{"formula": "stannite-type CuZn2InSe4", "case": "v_Zn (q = 0) defect, 32-atom supercell, elemental reference states", "xc": "PW91", "remark": "doubtful: it includes the strain energy of another functional's geometry", "energy of formation [eV]": 1.97}
{"formula": "GeSi9", "sg": "Cm", "case": "v_Si (q = 0) defect (site 9 of 9), Si-rich limit, 30-atom supercell", "xc": "PBE", "remark": "doubtful: it includes the strain energy of another functional's geometry", "energy of formation [eV]": 3.33}
{"formula": "HfNbSnS6", "sg": "P3m1", "case": "v_S (q = 0) defect (site 1 of 6), 36-atom supercell, elemental reference states", "xc": "PET-MAD-S 1.6 (machine-learned potential)", "remark": "doubtful: it includes the strain energy of another functional's geometry", "energy of formation [eV]": 1.90}
{"formula": "luzonite AlGa3As4", "case": "H_i (q = 0) defect, 64-atom supercell, elemental reference states", "xc": "r²SCAN+rVV10", "remark": "doubtful: it includes the strain energy of another functional's geometry", "energy of formation [eV]": 1.92}
{"formula": "YAlO3", "sg": "Imma", "case": "Li_i (q = 0) defect, 40-atom supercell, elemental reference states", "xc": "r2SCAN", "energy of formation [eV]": 4.15}
{"formula": "beta-Si3N4", "sg": "P6_3/m", "case": "N_i (q = 0) defect, Si-rich limit, 28-atom supercell", "xc": "PBEsol", "energy of formation [eV]": 7.17}
{"formula": "Cu2ZnHfS4", "sg": "I-4", "case": "neutral Cu-on-Hf antisite, 32-atom cell, from the pure elements", "xc": "LDA", "remark": "doubtful: it includes the strain energy of another functional's geometry", "energy of formation [eV]": 4.57}
{"formula": "Al3GaO6", "sg": "Cm", "case": "neutral O vacancy (site 2 of 6), 30-atom cell, from the pure elements", "xc": "PBE+D3(BJ)", "remark": "doubtful: it includes the strain energy of another functional's geometry", "energy of formation [eV]": 5.91}
{"formula": "Al4N3P", "sg": "P3m1", "case": "v_N (q = 0) defect (site 1 of 3), 32-atom supercell, elemental reference states", "xc": "MACE-MPA-0 (machine-learned potential)", "energy of formation [eV]": 4.34}
{"formula": "Mo6InAs", "sg": "Pm-3", "case": "As_In (q = 0) defect, 32-atom supercell, elemental reference states", "xc": "r2SCAN", "energy of formation [eV]": -0.51}
{"formula": "InGaAl2O6", "sg": "R3", "case": "In_Al (q = 0) defect (site 1 of 2), 40-atom supercell, elemental reference states", "xc": "PBE", "energy of formation [eV]": 4.36}
{"formula": "Hf2Zr4CN5", "sg": "P3m1", "case": "C_N (q = 0) defect (site 2 of 5), 36-atom supercell, elemental reference states", "xc": "PBEsol", "remark": "doubtful", "energy of formation [eV]": 1.90}